PBE0 gives NiGa7Si8O28 (P1) a D_calc of 4.17 g/cm³ and an energy above the convex hull of competing phases of 72 meV atom⁻¹. HSE06+D3 predicts that trigonal Mg2In2Se4S (P-3m1) has an E_f of -1.03 eV/atom. r2SCAN predicts that monoclinic Ca2NiGe2 (C2/m) has a bulk modulus B_0 of 63 GPa. r2SCAN predicts that the (20-1) face of monoclinic MnFeSi2 (P21) has an E_surf of 1.98 J/m2.